Relaxed structures from a DFT study of interstitial B at the C core of the 90° Shockley partial in SiC (F-43m)

They can include metastable forms and reference structures, such as a clean host or a free molecule. Learned potentials proposed many of the starting structures, and made any amorphous part.

The defect in the perfect supercell (BC288Si288, charge +1), relaxed in r2SCAN:
577
Lattice="16.0065 -15.0911 0 16.0065 15.0911 0 0 0 12.3218" pbc="T T T"
C 16.006 -13.207 0
Si 17.781 -12.581 0.002
C 12.45 -10.691 -0.001
C 17.78 -10.693 -0.001
Si 19.548 -10.067 0.011
C 8.893 -8.175 0
Si 10.671 -7.547 -0.001
C 10.671 -5.661 0
Si 7.114 -5.032 0.001
Si 23.121 -5.015 0.011
C 7.115 -3.144 0.001
C 12.451 -3.147 0
C 23.121 -3.14 -0.001
C 28.459 -3.144 0.002
Si 3.557 -2.519 0.002
Si 8.894 -2.52 0.002
Si 24.901 -2.511 0.003
C 3.556 -0.632 0.002
C 8.895 -0.631 0.004
C 14.23 -0.632 0.001
C 24.9 -0.629 0.001
C 30.236 -0.63 0.001
Si 0 -0.003 0.002
Si 5.334 -0.01 0.005
Si 10.677 -0.012 0.008
Si 16.009 -0.002 -0.001
Si 21.342 0.001 -0.001
Si 26.679 0 0.001
C 5.334 1.878 0.005
C 10.682 1.872 0.015
C 16.009 1.884 0.002
C 21.343 1.886 0
C 26.678 1.885 0.001
Si 7.116 2.483 0.032
Si 12.46 2.507 0.008
Si 17.788 2.514 0.001
Si 23.122 2.515 0.001
Si 28.456 2.514 0
C 12.466 4.395 0.015
C 17.788 4.4 0.002
C 23.121 4.401 0.001
Si 14.241 5.027 0.009
Si 19.566 5.03 0.002
Si 24.899 5.029 0
C 14.23 6.914 0.005
C 19.564 6.916 0.002
Si 16.011 7.544 0.003
Si 21.343 7.544 0.001
Si 10.701 7.553 0.032
C 10.678 9.435 0.005
C 16.007 9.43 0.002
C 21.343 9.431 0.001
Si 12.458 10.064 0.005
Si 17.786 10.059 0.002
C 17.785 11.945 0.002
Si 14.231 12.576 0.002
C 7.11 4.361 0.055
C 8.929 6.933 0.056
Si 15.116 -12.578 1.541
C 15.116 -10.691 1.539
C 20.448 -10.693 1.543
Si 11.56 -10.062 1.54
Si 16.891 -10.063 1.539
C 11.56 -8.176 1.539
C 16.904 -8.177 1.528
C 22.247 -8.186 1.528
Si 8.003 -7.547 1.541
Si 13.338 -7.547 1.537
Si 18.681 -7.546 1.526
C 8.003 -5.66 1.541
C 13.339 -5.661 1.538
C 18.678 -5.663 1.527
C 24.011 -5.655 1.543
Si 9.782 -5.033 1.541
Si 15.116 -5.032 1.535
Si 20.454 -5.038 1.526
Si 25.793 -5.027 1.546
C 20.456 -3.152 1.529
C 4.447 -3.146 1.542
C 9.783 -3.146 1.542
C 15.118 -3.146 1.537
C 25.79 -3.144 1.542
Si 6.225 -2.52 1.543
Si 11.562 -2.521 1.542
Si 16.895 -2.516 1.535
Si 22.231 -2.511 1.539
Si 27.57 -2.514 1.543
C 0.89 -0.631 1.542
C 6.227 -0.632 1.544
C 11.564 -0.636 1.546
C 16.897 -0.631 1.538
C 22.232 -0.629 1.539
C 27.568 -0.63 1.541
Si 2.667 -0.004 1.543
Si 8.008 -0.012 1.549
Si 13.343 -0.005 1.543
Si 18.675 0 1.537
Si 24.011 0.001 1.541
Si 29.346 -0.001 1.542
C 2.667 1.884 1.542
C 13.345 1.881 1.546
C 18.676 1.885 1.54
C 24.011 1.886 1.541
C 29.346 1.885 1.541
Si 4.444 2.508 1.546
Si 9.786 2.515 1.545
Si 15.123 2.512 1.544
Si 20.454 2.515 1.54
Si 25.789 2.515 1.541
C 9.776 4.405 1.526
C 15.124 4.399 1.547
C 20.454 4.401 1.541
C 25.789 4.4 1.54
Si 11.561 5.025 1.546
Si 16.902 5.029 1.544
Si 22.233 5.03 1.541
C 16.897 6.915 1.544
C 22.232 6.916 1.541
Si 18.676 7.544 1.542
C 13.342 9.43 1.544
C 18.675 9.431 1.542
Si 15.121 10.06 1.544
Si 20.454 10.058 1.542
C 15.119 11.946 1.542
Si 16.897 12.574 1.542
C 8.011 1.872 1.556
Si 6.219 5.014 1.572
C 11.576 6.912 1.557
Si 13.351 7.543 1.55
Si 8.016 7.555 1.572
C 16.006 -13.207 3.081
Si 17.782 -12.579 3.081
C 12.449 -10.691 3.08
C 17.782 -10.691 3.079
Si 14.225 -10.062 3.078
Si 19.555 -10.062 3.079
C 8.893 -8.175 3.081
C 14.229 -8.176 3.075
C 19.563 -8.175 3.067
Si 10.671 -7.547 3.08
Si 16.006 -7.546 3.071
Si 21.337 -7.543 3.067
C 10.671 -5.66 3.081
C 16.007 -5.661 3.072
C 21.342 -5.66 3.067
Si 7.114 -5.033 3.082
Si 12.45 -5.034 3.079
Si 17.783 -5.03 3.069
Si 23.118 -5.023 3.08
C 7.115 -3.146 3.083
C 12.451 -3.148 3.081
C 17.786 -3.146 3.073
C 23.12 -3.141 3.079
C 28.457 -3.146 3.083
Si 3.558 -2.518 3.082
Si 8.894 -2.52 3.084
Si 14.229 -2.519 3.079
Si 19.563 -2.516 3.071
Si 24.9 -2.513 3.082
C 3.558 -0.63 3.082
C 8.896 -0.634 3.088
C 14.231 -0.632 3.082
C 19.565 -0.631 3.075
C 24.9 -0.629 3.081
C 30.235 -0.631 3.082
Si 0 -0.002 3.082
Si 5.336 -0.005 3.084
Si 10.674 -0.004 3.084
Si 16.009 -0.002 3.08
Si 21.342 0.002 3.079
Si 26.678 0 3.082
C 5.337 1.884 3.084
C 10.674 1.884 3.085
C 16.01 1.884 3.083
C 21.343 1.887 3.08
C 26.678 1.885 3.081
Si 7.116 2.508 3.09
Si 12.454 2.511 3.085
Si 17.789 2.514 3.081
Si 23.122 2.515 3.081
Si 28.456 2.514 3.081
C 7.118 4.396 3.091
C 12.452 4.398 3.085
C 17.789 4.4 3.083
C 23.122 4.401 3.081
Si 8.898 5.026 3.077
Si 14.232 5.028 3.085
Si 19.567 5.03 3.082
Si 24.9 5.03 3.081
C 8.898 6.913 3.091
C 14.233 6.914 3.089
C 19.564 6.916 3.083
Si 10.678 7.545 3.09
Si 16.011 7.544 3.086
Si 21.343 7.544 3.082
C 10.673 9.43 3.084
C 16.008 9.43 3.084
C 21.342 9.431 3.082
Si 12.453 10.06 3.084
Si 17.787 10.059 3.083
C 17.786 11.946 3.082
Si 14.23 12.575 3.082
Si 15.116 -12.578 4.621
C 15.114 -10.692 4.618
C 20.451 -10.688 4.618
Si 11.559 -10.062 4.62
Si 16.887 -10.062 4.616
C 11.561 -8.176 4.619
C 16.891 -8.176 4.611
C 22.226 -8.172 4.601
Si 8.004 -7.547 4.622
Si 13.338 -7.548 4.617
Si 18.664 -7.542 4.604
Si 24.004 -7.545 4.612
C 8.004 -5.66 4.622
C 13.34 -5.662 4.618
C 18.671 -5.658 4.608
C 24.007 -5.659 4.618
Si 9.782 -5.032 4.622
Si 15.117 -5.032 4.615
Si 20.445 -5.023 4.604
Si 25.788 -5.029 4.621
C 4.447 -3.145 4.623
C 9.783 -3.144 4.625
C 15.119 -3.147 4.617
C 20.451 -3.141 4.611
C 25.788 -3.146 4.622
Si 6.225 -2.517 4.623
Si 11.562 -2.519 4.621
Si 16.896 -2.517 4.615
Si 22.229 -2.508 4.616
Si 27.568 -2.516 4.622
C 0.89 -0.63 4.622
C 6.226 -0.629 4.624
C 11.563 -0.632 4.623
C 16.898 -0.631 4.619
C 22.231 -0.626 4.619
C 27.567 -0.631 4.622
Si 2.668 -0.002 4.622
Si 8.005 -0.003 4.626
Si 13.342 -0.004 4.622
Si 18.676 0 4.617
Si 24.01 0.001 4.621
Si 29.346 -0.002 4.622
C 2.668 1.886 4.621
C 8.006 1.885 4.631
C 13.343 1.883 4.623
C 18.677 1.885 4.62
C 24.011 1.886 4.621
C 29.345 1.884 4.621
Si 4.444 2.514 4.621
Si 9.786 2.511 4.623
Si 15.122 2.512 4.622
Si 20.455 2.515 4.621
Si 25.789 2.515 4.621
C 9.785 4.398 4.622
C 15.121 4.399 4.624
C 20.455 4.401 4.622
C 25.789 4.4 4.621
Si 6.221 5.034 4.612
Si 11.565 5.026 4.623
Si 16.9 5.029 4.623
Si 22.233 5.03 4.622
C 11.562 6.913 4.631
C 16.896 6.915 4.626
C 22.232 6.916 4.622
Si 13.341 7.544 4.627
Si 18.676 7.544 4.624
C 13.339 9.429 4.625
C 18.674 9.431 4.623
Si 15.119 10.059 4.623
Si 20.454 10.059 4.623
C 15.118 11.945 4.623
Si 16.897 12.574 4.622
Si 19.547 -10.056 6.147
C 19.551 -8.171 6.141
Si 21.318 -7.529 6.12
C 21.333 -5.65 6.141
Si 23.109 -5.018 6.147
C 7.114 4.407 6.149
Si 8.889 5.032 6.149
C 8.887 6.913 6.149
C 16.007 -13.207 6.161
Si 17.783 -12.577 6.16
C 12.449 -10.692 6.161
C 17.777 -10.691 6.155
Si 14.225 -10.063 6.159
C 8.893 -8.175 6.161
C 14.226 -8.177 6.157
Si 10.672 -7.547 6.16
Si 16 -7.546 6.152
C 10.672 -5.661 6.161
C 16.006 -5.661 6.155
Si 7.115 -5.031 6.163
Si 12.45 -5.034 6.159
Si 17.781 -5.029 6.151
C 7.115 -3.142 6.164
C 12.452 -3.147 6.16
C 17.785 -3.144 6.155
C 23.118 -3.138 6.155
C 28.455 -3.148 6.163
Si 3.558 -2.516 6.162
Si 8.893 -2.515 6.165
Si 14.23 -2.519 6.159
Si 19.561 -2.511 6.153
Si 24.898 -2.514 6.16
C 3.558 -0.628 6.163
C 8.892 -0.622 6.17
C 14.231 -0.632 6.161
C 19.564 -0.628 6.157
C 24.899 -0.63 6.161
C 30.235 -0.632 6.162
Si 0 -0.002 6.162
Si 5.336 0 6.162
Si 10.676 -0.007 6.163
Si 16.01 -0.003 6.16
Si 21.342 0.002 6.159
Si 26.678 -0.001 6.162
C 5.337 1.89 6.164
C 10.676 1.881 6.162
C 16.01 1.884 6.162
C 21.343 1.887 6.161
C 26.678 1.884 6.162
Si 7.112 2.519 6.163
Si 12.457 2.509 6.163
Si 17.789 2.514 6.161
Si 23.122 2.515 6.161
Si 28.456 2.513 6.161
C 12.456 4.397 6.162
C 17.788 4.4 6.163
C 23.122 4.401 6.162
Si 14.235 5.027 6.164
Si 19.567 5.03 6.162
Si 24.9 5.029 6.161
C 14.221 6.913 6.17
C 19.565 6.916 6.163
Si 10.666 7.545 6.164
Si 16.006 7.544 6.167
Si 21.344 7.545 6.163
C 10.668 9.428 6.164
C 16.005 9.43 6.165
C 21.343 9.432 6.163
Si 12.449 10.059 6.163
Si 17.786 10.059 6.163
C 17.785 11.946 6.163
Si 14.229 12.574 6.162
Si 23.98 -7.517 7.639
Si 6.187 5.048 7.639
Si 15.115 -12.579 7.701
C 15.115 -10.692 7.7
C 20.437 -10.683 7.69
Si 11.56 -10.062 7.701
Si 16.889 -10.062 7.696
C 11.561 -8.176 7.7
C 16.889 -8.176 7.692
C 22.205 -8.157 7.653
Si 8.004 -7.547 7.702
Si 13.338 -7.548 7.698
Si 18.659 -7.544 7.68
C 8.004 -5.659 7.702
C 13.34 -5.662 7.699
C 18.672 -5.659 7.691
C 23.997 -5.648 7.69
Si 9.783 -5.032 7.702
Si 15.117 -5.032 7.697
Si 20.445 -5.019 7.68
Si 25.782 -5.033 7.698
C 4.448 -3.142 7.703
C 9.783 -3.144 7.703
C 15.119 -3.147 7.699
C 20.451 -3.139 7.693
C 25.787 -3.149 7.703
Si 6.226 -2.514 7.704
Si 11.563 -2.52 7.701
Si 16.896 -2.516 7.697
Si 22.229 -2.511 7.697
Si 27.566 -2.518 7.702
C 0.891 -0.63 7.703
C 6.227 -0.621 7.705
C 11.564 -0.634 7.702
C 16.898 -0.631 7.7
C 22.232 -0.628 7.7
C 27.567 -0.633 7.702
Si 2.669 0 7.702
Si 8.003 0.006 7.711
Si 13.344 -0.005 7.702
Si 18.676 0 7.699
Si 24.01 0.001 7.701
Si 29.345 -0.003 7.702
C 2.671 1.888 7.702
C 8.003 1.914 7.718
C 13.344 1.882 7.703
C 18.677 1.885 7.702
C 24.011 1.885 7.702
C 29.345 1.883 7.702
Si 4.446 2.52 7.698
Si 9.796 2.495 7.7
Si 15.123 2.512 7.702
Si 20.455 2.515 7.702
Si 25.789 2.514 7.702
C 9.799 4.388 7.687
C 15.123 4.399 7.703
C 20.455 4.401 7.702
C 25.789 4.4 7.702
Si 11.583 5.022 7.701
Si 16.902 5.028 7.703
Si 22.233 5.03 7.702
C 11.533 6.907 7.718
C 16.896 6.915 7.704
C 22.232 6.916 7.702
Si 13.333 7.543 7.712
Si 18.676 7.545 7.703
C 13.333 9.426 7.705
C 18.675 9.432 7.703
Si 15.117 10.058 7.704
Si 20.454 10.061 7.703
C 15.116 11.944 7.703
Si 16.896 12.574 7.703
C 16.006 -13.208 9.241
Si 17.782 -12.579 9.241
C 12.449 -10.692 9.241
C 17.783 -10.692 9.239
Si 14.226 -10.063 9.24
Si 19.551 -10.058 9.227
C 8.893 -8.175 9.242
C 14.228 -8.177 9.239
C 19.551 -8.177 9.221
Si 10.671 -7.547 9.241
Si 16.004 -7.546 9.236
Si 21.3 -7.517 9.179
C 10.672 -5.661 9.241
C 16.007 -5.661 9.237
C 21.339 -5.648 9.221
Si 7.115 -5.032 9.242
Si 12.45 -5.033 9.24
Si 17.783 -5.03 9.233
Si 23.113 -5.021 9.227
C 28.45 -3.155 9.243
C 7.115 -3.143 9.243
C 12.451 -3.147 9.241
C 17.786 -3.146 9.237
C 23.12 -3.143 9.239
Si 3.561 -2.513 9.243
Si 8.894 -2.518 9.243
Si 14.229 -2.518 9.24
Si 19.562 -2.514 9.236
Si 24.899 -2.513 9.241
C 3.564 -0.62 9.243
C 8.894 -0.626 9.245
C 14.231 -0.632 9.242
C 19.565 -0.63 9.24
C 24.9 -0.63 9.242
C 30.233 -0.634 9.242
Si 5.344 0.007 9.245
Si 10.678 -0.011 9.243
Si 16.009 -0.002 9.241
Si 21.342 0.001 9.24
Si 26.678 -0.001 9.242
C 5.35 1.915 9.247
C 10.679 1.877 9.243
C 16.01 1.884 9.243
C 21.343 1.886 9.242
C 26.678 1.884 9.242
Si 12.46 2.507 9.245
Si 17.788 2.514 9.242
Si 23.122 2.515 9.242
Si 28.456 2.513 9.242
C 12.461 4.396 9.244
C 17.788 4.4 9.243
C 23.122 4.401 9.242
C 7.103 4.513 9.225
Si 14.24 5.027 9.244
Si 19.567 5.03 9.243
Si 24.9 5.029 9.242
C 8.784 6.888 9.225
C 14.226 6.913 9.246
C 19.565 6.916 9.243
Si 16.009 7.544 9.244
Si 21.344 7.545 9.242
C 10.648 9.408 9.247
C 16.006 9.431 9.244
C 21.343 9.432 9.243
Si 12.445 10.05 9.245
Si 17.787 10.061 9.243
C 17.787 11.949 9.243
Si 14.227 12.57 9.243
Si 16.006 15.087 9.242
Si 7.128 2.531 9.266
Si 9.029 4.933 9.269
Si 10.66 7.526 9.266
B 7.499 6.015 9.906
C 22.274 -8.206 10.673
Si 15.116 -12.578 10.781
C 15.117 -10.691 10.78
C 20.428 -10.702 10.784
Si 11.56 -10.062 10.781
Si 16.892 -10.062 10.779
C 11.561 -8.176 10.781
C 16.899 -8.177 10.776
Si 8.004 -7.547 10.782
Si 13.338 -7.548 10.779
Si 18.674 -7.545 10.768
C 8.004 -5.66 10.782
C 13.34 -5.662 10.78
C 18.677 -5.662 10.773
C 24.013 -5.634 10.784
Si 9.782 -5.033 10.781
Si 15.117 -5.032 10.777
Si 20.451 -5.032 10.768
Si 25.802 -5.016 10.79
C 4.448 -3.143 10.783
C 9.783 -3.145 10.783
C 15.118 -3.146 10.779
C 20.455 -3.148 10.776
C 25.79 -3.141 10.783
Si 6.226 -2.517 10.783
Si 11.562 -2.52 10.782
Si 16.896 -2.516 10.778
Si 22.231 -2.512 10.779
Si 27.57 -2.514 10.784
C 0.889 -0.632 10.783
C 6.228 -0.625 10.784
C 11.563 -0.633 10.785
C 16.897 -0.631 10.78
C 22.232 -0.629 10.78
C 27.568 -0.63 10.783
Si 2.666 -0.005 10.784
Si 8.007 -0.006 10.787
Si 13.343 -0.005 10.783
Si 18.675 -0.001 10.78
Si 24.011 0.001 10.782
Si 29.346 -0.001 10.783
C 2.664 1.882 10.783
C 8.013 1.896 10.797
C 13.343 1.882 10.786
C 18.676 1.885 10.782
C 24.011 1.885 10.782
C 29.346 1.884 10.782
Si 4.437 2.496 10.79
Si 9.811 2.482 10.799
Si 15.123 2.512 10.784
Si 20.454 2.515 10.782
Si 25.789 2.515 10.782
C 9.839 4.36 10.808
C 15.122 4.399 10.786
C 20.454 4.401 10.783
C 25.789 4.4 10.782
Si 11.601 5.013 10.8
Si 16.901 5.029 10.784
Si 22.233 5.03 10.783
C 11.553 6.903 10.797
C 16.897 6.915 10.784
C 22.232 6.916 10.783
Si 13.345 7.543 10.788
Si 18.677 7.545 10.783
C 13.336 9.427 10.784
C 18.675 9.432 10.783
Si 15.119 10.058 10.784
Si 20.454 10.06 10.783
C 15.117 11.944 10.783
Si 16.896 12.573 10.783
Si 6.177 4.931 10.907
Si 8.081 7.621 10.908
Si 14.226 -10.062 12.32
C 14.23 -8.176 12.318
C 19.59 -8.183 12.296
Si 21.367 -7.564 12.312
Si 16.006 -7.546 12.315
C 16.008 -5.661 12.316
C 21.358 -5.682 12.297
Si 12.449 -5.033 12.32
Si 17.784 -5.031 12.313
C 17.786 -3.146 12.316
Si 14.229 -2.518 12.32
Si 19.563 -2.516 12.315
C 19.565 -0.631 12.319
Si 8.873 5.044 12.283
